DFT results

Formula	Symmetry	Method	Result
orthorhombic ordered CsSnI₀.₅Cl₂.₅	Amm2	HSE06 with spin-orbit coupling	band gap with spin-orbit coupling in HSE06 1.37 eV; spin splitting at the valence edge in HSE06 23 meV; linear coefficient of the valence edge's spin splitting in HSE06 0.89 eV Å; share of Rashba's pattern in the valence edge's spins in HSE06 94 %; share of the valence edge's spins on one axis in HSE06 74 %; overall share of the valence edge's spins on one axis in HSE06 74 %
triclinic Al₃₁C₁₆SbSe₈S₈	P1	HSE06 with spin-orbit coupling	band gap with spin-orbit coupling in HSE06 1.03 eV; spin splitting at the valence edge in HSE06 0.000 meV; spin splitting at the conduction edge in HSE06 0.000 meV; linear coefficient of the conduction edge's spin splitting in HSE06 0.01 eV Å; share of Rashba's pattern in the conduction edge's spins in HSE06 0.00 %; valley splitting of the valence edge in HSE06 0.000 meV
monoclinic Ag₂HgGeTeSe₃	Cm	HSE06 with spin-orbit coupling	band gap with spin-orbit coupling in HSE06 0.32 eV; spin splitting at the valence edge in HSE06 18 meV; linear coefficient of the valence edge's spin splitting in HSE06 0.98 eV Å; share of Rashba's pattern in the valence edge's spins in HSE06 76 %; share of the valence edge's spins on one axis in HSE06 92 %; overall share of the valence edge's spins on one axis in HSE06 85 %
rhombohedral ordered Hg₀.₅Cd₀.₅Te₀.₅S₀.₅	R3m	HSE06 with spin-orbit coupling	band gap with spin-orbit coupling in HSE06 0.00 eV